r2SCAN gives the (Y_Zr + C_O) complex in monoclinic ZrO2 (space group P21/c) (charge 0, at a 3-fold site of O, C1 symmetry, local vibrational mode: the only one, mainly a stretch of O-C) (remark: its lab check passed, but had no case like this) a Δω_harm (¹²C→¹³C at defect C) of -23.0 cm⁻¹ and a ¹⁶O → ¹⁸O isotope shift of the harmonic frequency for an O atom 1.45 Å from the defect C atom of -14.5 cm⁻¹.

r2SCAN gives the (N_i + B_Ga) complex in wurtzite GaN (space group P63mc) (charge +3, Cs symmetry, local vibrational mode: the 12th highest of 13, in a phonon gap) (remark: its lab check passed, but had no case like this) a Δω_harm (¹⁴N → ¹⁵N at the defect N) of -1.7 cm⁻¹ and a ¹¹B→¹⁰B isotope shift of the harmonic frequency for the defect's B atom of 1.5 cm⁻¹.